Simulation summary

[GGA-PBEsol] RbLiBr2 in P4/nmm (remark: doubtful): reciprocal of the direction-averaged inverse hole effective mass = 0.783 m_e